formula  system  method  length of the new Al-C bond in the product [Å]  length of the new C-Si bond in the product [Å]
stepped 4H-SiC(0001̄) surface with bilayer steps, H-terminated except at the reaction site  reaction Al(CH3)3(g) → Al(CH3)2* + CH3* (dissociative adsorption; Al(CH3)2 goes to the C atom and CH3 to the Si atom) at an atom of a step's edge and a top atom bonded to it (bare Si and bare C), 2.62 nm² cell  r²SCAN+rVV10  1.95  1.90